| compound | space group | system | method | result |
|---|---|---|---|---|
| TaNbAl6 | C2/m, monoclinic | at 4 GPa | PW91 | D(E) averaged from about 0.2 eV below to about 0.2 eV above E_F 0.129 states/eV per atom |
| In2GaAlO6 | P-6m2, hexagonal | - | GW (G0W0 from PBE) | calculated band gap E_g 3.07 eV |